Task: estimate the PBEsol result for a free-standing 2D crystal of GaS (uniaxial strain of -1.5% in the sheet plane, transverse to the shortest primitive vector).
Answer: E_vac − E_VBM 6.28 eV

Q: What does PBEsol give for trigonal BaSi2 [P-3m1] (at p = 1 GPa)?
A: The volume change is -1.752 %.

Task: estimate the r2SCAN+D3(BJ) result for SnZr3O8 [Pm-3m].
Answer: calculated energy gap 1.07 eV

Q: What does PBE give for Ni2Fe2O [Cmmm] (-0.75% axial strain in the [001] direction)?
A: The magnetic moment per atom is 1.51 μB per atom.